Computed values

1. tetragonal In4AlP4As (I-4m2): MACE-MPA-0 (machine-learned potential) bulk modulus 70 GPa
2. cubic barium cobalt osmium oxide Ba2CoOsO6 (Fm-3m): MACE-MPA-0 (machine-learned potential) (remark: not the ground state) shear modulus (Hill average) 44.11 GPa, Young's modulus (Hill average) 116.1 GPa, Poisson's ratio (Hill average) 0.316, longitudinal speed of sound in a polycrystal 4.699 km/s, transverse speed of sound in a polycrystal 2.437 km/s, elastic Debye temperature 338.1 K
3. IrCo6Pt5 (Cmmm): SevenNet-l3i5 (machine-learned potential) bulk modulus 212 GPa
4. monoclinic palladium diselenide (P21/c), -2% equibiaxial strain in (010): rVV10 lattice constant a 4.169 Å, lattice constant b 5.965 Å, lattice constant c 5.921 Å, density 6.623 g/cm³, mean distance to the nearest neighbour 2.467 Å, shortest distance from Pd to its first shell of neighbours 2.494 Å; vs expt.: unstrained PdSe2 (distorted pyrite-type orthorhombic, Pbca): density 6.77 g/cm³
5. Mn7Pd9 (I4/mmm), +2.4% biaxial strain in the (110) plane: BEEF-vdW (remark: not the ground state) net magnetic moment 2.0 μB/atom
6. tetragonal MoIr8 intermetallic (I4/mmm): HSE06 theoretical band gap 0.0 eV
7. tetragonal Li2CsICl2 (I-42m): PET-MAD-S 1.6 (machine-learned potential) volume 29 Å³/atom
8. tetragonal MoPd2Ag intermetallic (P4/mmm), 16 GPa: HSEsol theoretical band gap 0.0 eV
9. tetragonal Mn3FePt4 intermetallic (P4/mmm): PBEsol (remark: not the ground state; without LO-TO splitting) highest zone-center phonon frequency 260 cm-1
10. monoclinic BiSbSe3 (C2/m): mBEEF (remark: doubtful: it includes the strain energy of another functional's geometry) formation energy -0.2 eV/atom
11. tetragonal Hf2RuNiBi2 intermetallic (I-42d): r2SCAN theoretical band gap 0.5 eV
12. triclinic C6H3I2NTe3 (P-1): optB88-vdW density of states within about 0.4 eV of the Fermi level 0.123 states/eV per atom
13. tetragonal manganese ruthenium arsenide MnRu2As (P4/mmm), collinear up-up-down state: r2SCAN density of states within about 0.4 eV of the Fermi level 0.618 states/eV per atom, spin polarisation near the Fermi level 14.04 %, largest spin moment on one atom 3.677 μB
14. tetragonal cesium scandium iodide Cs2ScI5 (P4/mmm): PET-OMAD-S (machine-learned potential) lowest optical phonon at the zone centre (negative if imaginary) 17.62 cm⁻¹
15. Cr3Ni5 (Cmmm): PET-OMat-S (machine-learned potential) lowest optical phonon at the zone centre (negative if imaginary) 142.0 cm⁻¹
16. tetragonal chromium cobalt palladium nitride CrCo2PdN (P4/mmm): PBEsol+DMFT theoretical band gap 0.0 eV